Calculated properties

* yttrium aluminium monoclinic (Y4Al2O9): r2SCAN mean Bader charge (Y) 2.26 e, mean Bader charge (Al) 2.55 e, mean Bader charge (O) -1.57 e
* HfTiZn2 (Fm-3m): r2SCAN mean Bader charge (Hf) 1.10 e, mean Bader charge (Ti) 1.07 e, mean Bader charge (Zn) -1.08 e
* strontium zinc tantalum oxide (Sr2ZnTaO6) (P21/c, No. 14): r2SCAN mean Bader charge (Sr) 1.64 e, mean Bader charge (Zn) 1.49 e, mean Bader charge (Ta) 2.93 e, mean Bader charge (O) -1.28 e
* Pb4Te3I2 (C2/m): r2SCAN+rVV10 mean Bader charge (Pb) 0.82 e, mean Bader charge (Te) -0.74 e, mean Bader charge (I) -0.53 e
* Ti3WNi2 (P4/mmm): r2SCAN mean Bader charge (Ti) 1.26 e, mean Bader charge (W) -1.29 e, mean Bader charge (Ni) -1.25 e
* sodium neptunium oxide (Na5Np3O12) (P-62m, No. 189): r2SCAN+U mean Bader charge (Na) 0.89 e, mean Bader charge (Np) 2.83 e, mean Bader charge (O) -1.08 e
* intermetallic Mg3Pd4Ga4 (Immm, No. 71): r2SCAN mean Bader charge (Mg) 1.58 e, mean Bader charge (Pd) -1.39 e, mean Bader charge (Ga) 0.21 e
* CsScInTe3 (P21/m): r2SCAN+rVV10 mean Bader charge (Cs) 0.78 e, mean Bader charge (Sc) 1.69 e, mean Bader charge (In) 0.48 e, mean Bader charge (Te) -0.98 e
* RbPuO(AsO4) (C2/c, No. 15): r2SCAN+U mean Bader charge (Rb) 0.87 e, mean Bader charge (Pu) 2.53 e, mean Bader charge (As) 2.83 e, mean Bader charge (O) -1.25 e
* intermetallic RhIr2Pt2 (C2/m, No. 12): r2SCAN mean Bader charge (Rh) 0.20 e, mean Bader charge (Ir) 0.05 e, mean Bader charge (Pt) -0.15 e
* intermetallic Ba3Ga8 (Immm, No. 71): r2SCAN mean Bader charge (Ba) 1.22 e, mean Bader charge (Ga) -0.46 e
* hafnium manganese arsenide (HfMnAs2) (P-6m2, No. 187): r2SCAN mean Bader charge (Hf) 1.71 e, mean Bader charge (Mn) 0.95 e, mean Bader charge (As) -1.33 e
* intermetallic LaNiAuAl2 (P4/nmm, No. 129): r2SCAN mean Bader charge (La) 1.57 e, mean Bader charge (Ni) -1.63 e, mean Bader charge (Au) -2.86 e, mean Bader charge (Al) 1.46 e
* intermetallic LaNiIn5 (P4/mmm, No. 123): r2SCAN mean Bader charge (La) 1.23 e, mean Bader charge (Ni) -0.52 e, mean Bader charge (In) -0.14 e
* diiron silicide (P-62m, No. 189): r2SCAN mean Bader charge (Fe) 0.10 e, mean Bader charge (Si) -0.20 e
* barium hafnium hydride (BaHfH6) (P2/c, No. 13): r2SCAN mean Bader charge (Ba) 1.44 e, mean Bader charge (Hf) 2.14 e, mean Bader charge (H) -0.60 e
* NbPd3Al2 (P4/mmm): r2SCAN mean Bader charge (Nb) 0.93 e, mean Bader charge (Pd) -1.56 e, mean Bader charge (Al) 1.88 e
* Y4SiAsS2 (P2/m): r2SCAN mean Bader charge (Y) 1.78 e, mean Bader charge (Si) -2.10 e, mean Bader charge (As) -1.90 e, mean Bader charge (S) -1.56 e
* Hf2CuSb3 (P-4m2): r2SCAN mean Bader charge (Hf) 1.50 e, mean Bader charge (Cu) -0.29 e, mean Bader charge (Sb) -0.90 e
* calcium europium titanium oxide (Ca3EuTi4O12) (Pm, No. 6): r2SCAN mean Bader charge (Ca) 1.61 e, mean Bader charge (Eu) 1.79 e, mean Bader charge (Ti) 2.31 e, mean Bader charge (O) -1.32 e
* intermetallic IrPt2 (I4/mmm, No. 139): r2SCAN mean Bader charge (Ir) 0.14 e, mean Bader charge (Pt) -0.07 e
* Ti4AlC2Se (P-6m2): r2SCAN mean Bader charge (Ti) 1.53 e, mean Bader charge (Al) -0.81 e, mean Bader charge (C) -2.07 e, mean Bader charge (Se) -1.15 e
* ZnB3O4(OH)3 (P21/c, No. 14): r2SCAN mean Bader charge (Zn) 1.41 e, mean Bader charge (H) 0.64 e, mean Bader charge (B) 2.44 e, mean Bader charge (O) -1.52 e
* Y4PtZn (F-43m): r2SCAN mean Bader charge (Y) 1.18 e, mean Bader charge (Pt) -2.78 e, mean Bader charge (Zn) -1.60 e
* SrPtGe2Si (I4mm): r2SCAN mean Bader charge (Sr) 1.41 e, mean Bader charge (Pt) -1.37 e, mean Bader charge (Ge) -0.03 e, mean Bader charge (Si) 0.02 e
* Ba6IrAgAu2 (R3): r2SCAN mean Bader charge (Ba) 1.03 e, mean Bader charge (Ir) -2.06 e, mean Bader charge (Ag) -1.21 e, mean Bader charge (Au) -1.45 e
* scandium manganese germanide (ScMn2Ge2) (I4/mmm, No. 139): r2SCAN mean Bader charge (Sc) 1.57 e, mean Bader charge (Mn) 0.36 e, mean Bader charge (Ge) -1.14 e
* intermetallic Sc5TiIn2 (Amm2, No. 38): r2SCAN mean Bader charge (Sc) 1.05 e, mean Bader charge (Ti) -0.58 e, mean Bader charge (In) -2.34 e
* intermetallic CaLaY2Fe (P4/mmm, No. 123): r2SCAN mean Bader charge (Ca) 1.03 e, mean Bader charge (La) 0.54 e, mean Bader charge (Y) 0.56 e, mean Bader charge (Fe) -2.70 e
* zirconium iridium carbide (Zr3IrC) (Cmcm, No. 63): r2SCAN mean Bader charge (Zr) 1.55 e, mean Bader charge (Ir) -2.47 e, mean Bader charge (C) -2.17 e
* GeP2Se6 (R3, No. 146): r2SCAN+rVV10 mean Bader charge (Ge) 1.01 e, mean Bader charge (P) 0.39 e, mean Bader charge (Se) -0.30 e
* intermetallic Ba2SrAg2 (P4/mbm, No. 127): r2SCAN mean Bader charge (Ba) 1.01 e, mean Bader charge (Sr) 0.64 e, mean Bader charge (Ag) -1.33 e